| Formula | Space group | System | Method | Result |
|---|---|---|---|---|
| Sc2H2FBr3 | P3m1, #156 | - | PET-MAD-S 1.6+D3(BJ) (machine-learned potential) | K0 43 GPa |
| BaSeP2O8 | C2/m, #12 | -4.5% (001) biaxial strain | optB88-vdW | calculated band gap 2.95 eV |
| MoZrHf2Se8 | C2/m, #12 | - | HSE06 | calculated band gap 0.00 eV |
| GeAs4STe6 | P-3m1, #164 | +1% (0001) biaxial strain | r2SCAN+rVV10 | calculated smallest direct gap 0.446 eV |